First-principles data

PBEsol predicts that the InSiO3 (11-20) surface (P-31m) (4.8 Å film) has a γ_surf of 0.86 J m-2. SevenNet-l3i5 (machine-learned potential) gives Mg8Ag6AlGa (I4/mmm) a Debye temperature from elastic wave velocities of 186.2 K. HSE06 gives Sb substituting for Te in a sheet of HfZrS2Te2 (12.5% Sb) a calculated energy gap between occupied and unoccupied states of 0.000 eV. WC gives the Ni4Pt4Fe (1 0 0) surface (I4/mmm) (7.8 Å film) a work function of 4.73 eV.